DFT results

Formula & Case & Theory & Remark & Bader charge of W (ground state) [e] & Bader charge of W (with the core hole, counting its charge) [e] \\
\hline
pristine tungsten (110) substrate & surface W atom (bonded to H and 10 W, and to Al of the adsorbate; level with the adsorbate-free surface's top heavy atom) beside the adsorbed product of the step AlHMe2 → AlMe2* + H*, coverage 0.88 per nm² & r2SCAN on r2SCAN+rVV10 geometries & the product may have lower forms & 0.08 & -0.51 \\